We ran GGA-PBEsol on the bismuth iron oxide BiFeO3 (R3m) and found that its ΔHf is -1.24 eV atom⁻¹.